Simulation summary

crystal  functional  remark  site-exchange rate per path with a top-layer atom, 25 °C [s⁻¹]  site-exchange rate per path with a top-layer atom, 100 °C [s⁻¹]  site-exchange rate per path with a top-layer atom, 250 °C [s⁻¹]  site-exchange rate per path with a top-layer atom, 400 °C [s⁻¹]
single Mo adatom on Cu(111) with Ti in a quarter of its top layer  transition-state theory on PBEsol with r2SCAN+rVV10's prefactor  not checked against measurements; the added element's arrangement is assumed; the prefactor is assumed, and may be tenfold off  10  2400  1.2e+06  3.6e+07